We ran PBEsol on Al(Si) (site 5 of 7) in 21R-carborundum (4.76% Al-doped) and found that its unit-cell parameter a is 3.088 Å, its cell parameter along the c axis is 53.05 Å, its mean distance between the dopant and its 4 nearest neighbours is 1.987 Å and its atomic volume change ΔΩ/Ω0 is 0.787 %.
When a (001)-oriented slab of tungsten silicide (WSi2) (about 8 Å thick, with arsenic in place of the outermost silicon) is calculated with PBE, the average nearest-neighbour interatomic distance is 2.643 Å, the vertical height h between the lowest and highest atoms is 6.915 Å and the first-neighbor distance from a substitutional site to the film's host atoms is 2.748 Å.
When the Sr2FeO3Cl (100) surface (P4/nmm, #129) (3.9 Å slab) is calculated with PBEsol (remark: not the ground state), the net magnetization is 0.71 μB per atom.
When the TaCu (11-20) surface (R-3m, #166) (5.5 Å slab) is calculated with PBEsol, the work function φ is 3.74 eV.
When an atomically thin sheet of WMo2S6 (Cm, #8) (2-layer-thick film) is calculated with HSE06@PBE (remark: doubtful), the ionization potential is 5.51 eV.
When a (001)-oriented slab of PtGa (thickness ≈ 8 Å) is calculated with PBE, the DOS within ~0.2 eV of EF is 0.323 states/eV per atom.
When the (101) surface of Zr2Si (I4/mcm) (10.3 Å film) is calculated with PBEsol, the average nearest-neighbour interatomic distance is 2.714 Å, the distance between the top and bottom atomic planes of the slab is 8.687 Å and the shortest interatomic distance d_min is 2.601 Å.
We ran PBEsol on the YCN (010) surface (C2/m, #12) (3.7 Å slab) and found that its ionization potential is 4.33 eV.
We ran PBE on the CuInSSe (11-20) surface (P3m1, #156) (8.0 Å slab) and found that its conduction band minimum below the vacuum level is 4.65 eV.
We ran HSE06 on an atomically thin sheet of BiSbSeTe2 (P21/m, #11) (2-layer-thick film) and found that its ionization potential is 5.12 eV.
When the Zr2CAl MAX phase (10-10) surface (11.4 Å slab) is calculated with PBE, the work function φ is 3.08 eV.
We ran PBEsol on the CsKPtCl3Br3 (11-20) surface (R3m, #160) (7.5 Å slab) and found that its ionization potential is 6.48 eV.
When the Ga3AlN4 (11-20) surface (P3m1, #156) (8.0 Å slab) is calculated with HSE06@PBE, the calculated energy gap is 3.02 eV. Experiment gives Al0.25Ga0.75N (alloy) an optical gap of 4.2 eV (film, nanostructure, 10 K, approximate absorption edge, waveguide layer in GaN quantum dot heterostructure, photoluminescence excitation).
We ran r2SCAN on the baddeleyite-type titanium(IV) oxide (001) surface (7.5 Å slab) and found that its conduction band minimum below the vacuum level is 4.73 eV. Experimentally, TiO2 (rutile, P42/mnm) has an electron affinity of 4 eV (single crystal, vacuum-reduced n-type, derived using Au work function 4.9 eV, Au Schottky barrier height).
We ran LDA on Cd6Se5S (P31m, #157) (remark: doubtful: it includes the strain energy of another functional's geometry) and found that its E_f is -0.55 eV per atom.
We ran PBEsol on the (0001) face of vanadium digermanide (VGe2) (P6222, #180) (6.6 Å slab) and found that its DOS within ~0.2 eV of EF is 0.935 states/eV per atom, its spin polarisation in the vicinity of the Fermi level is 3.09 % and its highest spin magnetic moment among all atomic sites is 1.155 μB.